First-principles data

LuUO₄ in R3̄m
functional: r2SCAN+U
energy above hull: 33 meV/atom
density: 10.54 g/cm³

RbMnZrF₇ in Cmcm
functional: r2SCAN+U
elastic constant (C44): 19.5 GPa
elastic constant (C55): 17.3 GPa
elastic constant (C66): 24.5 GPa

YPd₈Ag₂ in C2/m
functional: DFT-r2SCAN
interband ε2 (0.5 eV): 57
interband ε2 (0.75 eV): 47
interband ε2 (1 eV): 37
interband ε2 (1.25 eV): 34
interband ε2 (1.5 eV): 28
interband ε2 (2 eV): 22

C7H11NO7 in P21
functional: r2SCAN+rVV10
shear modulus: 8.3 GPa
Young's modulus: 21.8 GPa
Poisson ratio: 0.32
density: 1.69 g/cm³
hydrostatic bulk modulus: 17.9 GPa
universal anisotropy index: 2.6